DFT results

With r2SCAN meta-GGA, we obtain for Mg1 O4 Sn3 (Cm) a hole eff. mass (directional harmonic avg.) of 1.177 m₀.
With HSEsol, we obtain for Ba2FeNbO6 (P4/mmm) (at 7.5 GPa) a theoretical band gap of 0.00 eV.
Calculations on ordered Ge₀.₂Si₀.₈C (I-4m2) (+1.2% uniaxial strain along [110]) with DFT-LDA yield a cell volume per atom of 10.4 Å³/atom.
Calculations on Au2 Cl3 I3 K2 (Fmm2) with HSE06 hybrid DFT yield a theoretical band gap of 0.89 eV.